Computed values

The band of the symmetric Si-C stretch of CH3 bonded to Si (one mode per cell) at the reacting site after the step Ge-H* + SiMe3(NMe2) → Ge-SiMe3* + HNMe2 on dimerized Ge(100) slab (2×1 reconstruction, one terminal H per dimer atom) (in-plane cell area of 1.3 nm²) was studied in rev-vdW-DF2 (remark: the product may have lower forms), where its mean bond distance of the stretching bonds equals 1.882 Å. The reaction benzotriazole → C6H5N3* (with its ring open) on clean (111) facet of Cu (A = 0.88 nm² per cell) was studied in RPBE//r²SCAN+rVV10 (remark: not checked against measurements), where its final-state energy with products adsorbed, relative to reactants at infinite separation equals 1.33 eV. Within r2SCAN, rhombohedral (R3m) InGaZnO₄ in which 6.25% of the In is replaced by Zr ([Zr] = 7.7×10²⁰ cm⁻³) (non-SOC calculation, crystal with distinct Ga and Zn layers, ordered array of charge-neutral dopants, undoped lattice constants from r2SCAN) (remark: not checked against measurements) is found to have a M_rms·V_cell for dopant scattering of electrons (q = 0.60 Å⁻¹, states 1.09 eV from E_c) of 38 eV Å³. Hf(NMe2)4 adsorbed on hydroxylated β-Ga2O3(010), with 5.8 terminal OH and 5.8 bridging OH per nm² (non-dissociative adsorption, θ = 0.73 nm⁻²) was studied in r²SCAN+rVV10 (remark: not checked against measurements; at best metastable, as a reacted form is lower in r2SCAN+rVV10), where its ΔE_ads (negative means binding) equals -1.81 eV. Within harmonic transition-state theory on optB88-vdW//rev-vdW-DF2, CH₃C(CH)CH(ads) → CH₃CCH(ads) + CH(ads) on Mo₃Si(110) with Si termination (remark: the same calculation in rev-vdW-DF2 missed its lab check on barriers) is found to have a log10(k_1/s⁻¹), forward step, T = 200 °C of 1.0, a log10(k_1/s⁻¹), forward step, T = 300 °C of 3.0, a log10(k_1/s⁻¹), forward step, T = 400 °C of 4.4 and a common logarithm of the rate constant of the back reaction in s⁻¹ per site, at 300 °C and unit coverages of 9.0. Within RPBE + a Boltzmann size-effect model, trigonal Pd₂In₃ (space group P3̄m1, #164) (orientation-averaged, single crystal, diffuse surface scattering (p = 0)) (remark: not checked against measurements; its bulk resistivity comes from a calculation that missed its lab check) is found to have a thin-film resistivity at 295 K and 5 nm thickness of 28.9 μΩ·cm, a thin-film resistivity at 295 K and 10 nm thickness of 21.4 μΩ·cm, a thin-film resistivity at 295 K and 20 nm thickness of 17.4 μΩ·cm and a thin-film resistivity at 295 K and 50 nm thickness of 15.0 μΩ·cm. Within HSE06 on r²SCAN geometries, an O atom (neighbours Ga at 1.87 Å (which has 4 O), Zn at 1.97 Å (4 O), In at 2.08 Å (4 O), Zn at 2.37 Å (5 O); 5.29 Å from the defect) at an O vacancy holding one H (charge 0; as H on metal; the missing O was bonded to 2 Ga and 1 Zn; nearest metals Ga at 1.9 Å, Zn at 1.9 Å, Ga at 2.5 Å, Ga at 3.2 Å and In at 3.4 Å) in amorphous In-Ga-Zn oxide (In:Ga:Zn = 1:3:2) (remark: not checked against measurements; a learned potential made the glass; this form is never the stable one in HSE06) is found to have a contact hyperfine parameter for O-17 of -70.8 MHz, a ¹⁷O hyperfine principal value (smallest in magnitude) of -56.3 MHz, an intermediate-magnitude ¹⁷O A-tensor principal component of -56.7 MHz and a largest-magnitude principal value of the ¹⁷O hyperfine tensor of -99.3 MHz. A full inhibitor layer of hexanethiol (bound by HexSH + OH* → C6H13S* + H2O) on amorphous HfO2 with 6.7 OH per nm² (1.19 nm² cell, 4.2 molecules per nm²) was studied in r²SCAN+rVV10 (remark: one patch of a glass that a learned potential made; the full layer is unfavourable at 200 °C and 100 Pa), where its widest pinhole diameter upon removal of the most weakly adsorbed molecule equals 2.8 Å, its θ_vdW equals 0.92, its maximum opening diameter equals 1.9 Å and its mean vertical distance from the surface to the molecules' topmost atoms equals 7.3 Å. Within r2SCAN, an O atom (bonded to 2 In and 1 Zn; 3.47 Å from the defect) at an O vacancy holding one H (charge -1; as H on metal; the missing O was bonded to 2 In and 1 Zn; nearest metals In at 1.9 Å, Zn at 2.1 Å, In at 2.2 Å, In at 3.2 Å and Zn at 3.6 Å) in amorphous InZnO_x (In/Zn = 1/1) (remark: such values missed their lab check; a learned potential made the glass; the structure isn't a minimum in HSE06; it may ionize in a larger cell; metals trap two of the electrons, and in HSE06 such forms are almost never as stable as charge +1) is found to have a ¹⁷O quadrupole coupling C_Q (eQV_zz/h) of -4.56 MHz and an asymmetry parameter η of the electric field gradient tensor of 0.52. Within r²SCAN on r²SCAN+rVV10 geometries, a surface Ru atom (bonded to 9 Ru, and to C of the adsorbate; level with the adsorbate-free surface's top heavy atom) beside the adsorbed product of the step ZnEt2 → ZnEt* + Et* on uncovered (0001) face of ruthenium (surface concentration Γ = 0.99 nm⁻²) (remark: the product may have lower forms) is found to have a ground-state partial charge on Ru from Bader analysis of 0.10 e and a Ru Bader charge (core-hole state, incl. hole charge) of -0.20 e. The reaction In(NH3)* + NH3(g) → In(NH3)2* at a top In atom (originally bonded to 3 O and 3 F) on F-terminated bixbyite In₂O₃(111) (3.4 F nm⁻²) (surface area of 1.78 nm² per cell) was studied in HSE06-D3(BJ)//r²SCAN+rVV10 (remark: not checked against measurements; a state may be metastable), where its ΔE of ligand uptake equals 0.95 eV. the hydroxylated anatase TiO₂(001) surface bearing 4.7 terminal OH/nm², after 3.1 OH/nm² were substituted by F (surface area of 1.28 nm² per cell) was studied in HSE06//r²SCAN+rVV10 (remark: a rebuilt layer, which a real surface needn't reach), where its change in vacuum level on surface modification, aligned to the potential in the slab interior equals 0.68 eV. Within rev-vdW-DF2 on r²SCAN+rVV10 geometries, one gold atom on a free-standing, defect-free hexagonal BN monolayer (remark: not checked against measurements) is found to have a through-plane migration barrier across the sheet from the landing site of 7.88 eV. MoO2Cl2 adsorbed on a full inhibitor layer of aniline (bound by aniline + OH* → C6H6N* + H2O; 3.9 per nm²), less one molecule per cell, on a-Ta₂O₅ (4.7 OH/nm²) (A = 1.27 nm² per cell) was studied in transition-state theory on HSE06-D3(BJ)//r²SCAN+rVV10 (remark: not checked against measurements; one patch of a glass that a learned potential made; the slab has a lower form; with estimated vibrations), where its Arrhenius E_a for molecular desorption at 400 °C equals 0.74 eV, its decadic logarithm of the molecular desorption rate constant in s⁻¹ at 250 °C equals 10.5, its decadic logarithm of the molecular desorption rate constant in s⁻¹ at 400 °C equals 12.2 and its decadic logarithm of the molecular desorption rate constant in s⁻¹ at 550 °C equals 13.2. The Cl interstitial next to S on a lattice site (Clᵢ–S_Si) in diamond cubic silicon (space group Fd3̄m, #227) (net magnetization 0 μB (q = +1), 1 μB (q = 0)) was studied in HISS (remark: it has rearranged away from the named sites), where its mass-weighted atomic displacement between the relaxed +1 and 0 charge states equals 6.87 amu^½ Å and its maximum ionic displacement between the +1 and 0 charge states equals 0.76 Å. The reaction Ru(PhEt)(Et-chd) → Ru(PhEt)* + Et-chd (Ru(PhEt)(Et-chd) = (1-ethyl-1,4-cyclohexadiene)(ethylbenzene)ruthenium) at a full inhibitor layer of (dimethylamino)trimethylsilane (bound by SiMe3(NMe2) + H* → SiC3H9* + C2H7N; 2.8 per nm²) on a-SiO₂ (4.1 OH/nm²) (A = 1.45 nm² per cell) was studied in r²SCAN+rVV10 (remark: not checked against measurements; a higher saddle may lie on the way; from a constrained structure, not a true saddle; one patch of a glass that a learned potential made; the constraint may raise the top; the slab has a lower form; the top is only rough), where its ΔE‡ relative to the separated reactants equals 3.47 eV and its ΔE_TS, inhibited minus uninhibited surface, each at its best site equals 3.16 eV.